ωB97M-V/SMD//B3LYP-D4 with no outer waters predicts that the C₆H₅O monoanion in an aqueous medium (singlet; ligand, in any protonation state: phenolate) has an intrinsic atomic orbital charge on the most negative donor atom of -0.88 e. r2SCAN-D4/SMD//B3LYP-D4 predicts that H₃PO₄-assisted hydrolysis of the Si–N bond in the silicon nitride cluster model Si(NH₂)(OH)₂-N(SiH₃)₂ in aqueous solution (3 added explicit waters, c(etchant) = 1 mol/L, along the associative path) (remark: this method missed its lab check) has a Gibbs energy of the reactant complex relative to the separated reactants (25 °C) of -18.6 kJ/mol, a Gibbs energy of the first transition state relative to the separated reactants (Si-O forms, 25 °C) of 14.5 kJ/mol, a Gibbs energy of the first intermediate relative to the separated reactants (adduct, 25 °C) of -1.9 kJ/mol, a Gibbs energy of the second intermediate relative to the separated reactants (adduct, 25 °C) of -4.9 kJ/mol, a Gibbs energy of the third transition state relative to the separated reactants (H transfer, 25 °C) of -5.3 kJ/mol and a Gibbs energy of the third intermediate relative to the separated reactants (adduct, 25 °C) of -16.6 kJ/mol. PBE0-D3(BJ)//ωB97X-D3(BJ) gives dissociative electron ionisation of an isolated NiF(OH) molecule into NiF⁺, neutral OH and 2 outgoing electrons (remark: not checked against measurements) a thermochemical threshold energy at 0 K of 13.25 eV. transition-state theory on r2SCAN+rVV10 predicts that the ligand transfer F* + SiCl4 → Cl* + SiFCl3, which hands Cl to a top La atom (originally bonded to 9 F; already with 2 Cl in place of as many F) on LaF3(0001) (1.33 nm² cell) (remark: this method missed its lab check on barriers; a higher saddle may lie on the way; other bonds change too) has a log10 of the rate of crossing the barrier in s⁻¹ (from the gas at 1 Torr, per free site, 150 °C) of 0.2, a log10 of the rate of crossing the barrier in s⁻¹ (from the gas at 1 Torr, per free site, 250 °C) of 0.3, a log10 of the rate of crossing the barrier in s⁻¹ (from the gas at 1 Torr, per free site, 350 °C) of 0.5, a log10 of the rate constant of crossing the barrier in s⁻¹ (from the adsorbed state, 150 °C) of 4.4, a log10 of the rate constant of crossing the barrier in s⁻¹ (from the adsorbed state, 250 °C) of 5.8 and a log10 of the rate constant of crossing the barrier in s⁻¹ (from the adsorbed state, 350 °C) of 6.8. DFT-HSE06 predicts that V_Ge near the interface of Si₀.₇₅Ge₀.₂₅ grown pseudomorphically on Si(001) (Si₀.₇₅Ge₀.₂₅ side of interface 1, depth 0.7 Å, 4 Si first neighbours) (remark: one site in one model; one charge is only metastable; a nearby site is lower; a lower state of another sort isn't counted; this method missed its lab check) has a vertical level above valence band of Si0.75Ge0.25 (charge +2 to +1) of -0.04 eV, a relaxation energy after the vertical transition (charge +2 to +1) of 0.14 eV and a mass-weighted displacement ΔQ between the charge states (+2/+1) of 4.0 amu^½ Å. DFT-r2SCAN gives a Ga atom (bonded to 4 O; 2.34 Å from the defect) at an O vacancy (charge +2; the missing O was bonded to 2 Ga and 1 Zn; nearest metals Zn at 2.1 Å, Ga at 2.3 Å, Ga at 2.8 Å, Zn at 3.1 Å and In at 3.1 Å) in amorphous indium gallium zinc oxide with an atomic ratio of In:Ga:Zn = 2:1:2 (remark: not checked against measurements; a learned potential made the glass; without the cell's charged background, about 0.2 eV higher per unit of positive charge; with the core hole its sign may differ) an initial-state Ga 1s binding-energy shift (relative to its element's mean in the defect-free film) of -0.08 eV and an initial-state Ga 1s binding-energy shift (relative to the same atom without the defect) of -0.03 eV. DD-RSH-CAM gives Zr on Cd's site in wurtzite CdSe (space group P63mc) an emission width at 300 K (hole capture at charge +1) of 0.34 eV. RPBE predicts that the fcc Cu(111) / 11 atomic planes of Ta-terminated rock-salt TaN(111) / fcc Cu(111) junction (listed from the bottom up, matched at 13:9:13 surface cells, strained by up to 1.5%, each crystal's close-packed rows turned from the last one's by 14° then 14°, the two leads aligned) (remark: the same calculation in r2SCAN missed its lab check; an idealized interface; a lower structure may exist) has a work of adhesion (between the TaN and the upper Cu) of 3.31 J/m². DFT-r2SCAN predicts that Mo_Cu substitution at the (101)[010] STGB in θ-CuAl₂ (solute coverage 4.34 atoms/nm²) (remark: a lower structure of the clean boundary exists; the solute changed the boundary's structure) has a shortest Mo-Al distance of 2.57 Å, a shortest Mo-Cu distance of 2.98 Å, a Bader charge of the Mo solute of -2.56 e and an expansion normal to the boundary, relative to the clean one of 0.13 Å. r2SCAN+rVV10 gives wz-AlN:Zn,Zr with 16.7% Zn and 16.7% Zr as percentages of all cation sites ((0001) film, equibiaxial strain -1%, one SQS realization, cell contents Al₃₂Zn₈Zr₈N₄₈) a mean Born effective charge of Al (perpendicular to c) of 2.64 e, a mean Born effective charge of Al (along c) of 2.75 e, a mean Born effective charge of Zn (perpendicular to c) of 1.81 e, a mean Born effective charge of Zn (along c) of 1.95 e, a mean Born effective charge of Zr (perpendicular to c) of 3.95 e and a mean Born effective charge of Zr (along c) of 4.26 e. r2SCAN+rVV10//rev-vdW-DF2 predicts that the reaction BH2Cl* → BHCl* + H* on Rh(111) (remark: the same calculation in rev-vdW-DF2 missed its lab check; no saddle was found on the path; the slab's lower magnetic state isn't used; further bonds break past the saddle; the top lies below the separated reactants or products) has an energy of the proposed path's top above the adsorbed reactant of 0.01 eV and an energy of the proposed path's top relative to the gas-phase reactant of -2.68 eV. r2SCAN ΔSCF on r2SCAN+rVV10 geometries gives an N atom (bonded to C and Ta) of gaseous (tert-butylimido)tris(ethylmethylamido)tantalum (Ta(NtBu)(NEtMe)3) (molecule in isolation) (remark: its lab check passed, but lacked some of these elements) a core-level N 1s binding energy (from the vacuum level, calibrated to one measured line) of 401.55 eV, a core-level N 1s binding-energy shift (relative to N bonded to 3 H in gaseous NH3) of -3.97 eV, an initial-state part of the N 1s shift (relative to N bonded to 3 H in gaseous NH3) of -1.02 eV and a final-state (screening) part of the N 1s shift (relative to N bonded to 3 H in gaseous NH3) of -2.95 eV.